First-principles data

compound	system	theory	remark	log10(k_Eyring/s⁻¹) per bond at 80 °C with 1 mol/L etchant
reaction in water in which the HO₂⁻ anion oxidizes the Si–H bond of Si(OH)₃-H	explicit solvation by 3 extra waters, 1 molar etchant, oxidation in more than one elementary step	ωB97M-V/C-PCM//B3LYP-D4	this method missed its lab check; the change with temperature is unreliable; probably too high, as this functional overestimates saddles with a long O-O bond	3.6